First-principles data

formula; system; theory; remark; isotropic hyperfine constant a(²⁹Si) [MHz]; axial component b of the ²⁹Si hyperfine tensor (A∥ = a + 2b) [MHz]
diamond cubic Si; cadmium interstitial (Cd_i), charge +1, spin 1/2, about Td symmetry, nucleus: Si with 4 Si at 2.35 to 2.46 Å and 1 Cd at 2.80 Å, 2.8 Å from the atom with the most spin, mean of 6 alike; r2SCAN on HSE06 geometries; "this charge is never the stable one; probably depends on the cell's size; the isotropic part lacks core polarization"; -17.3; 0.08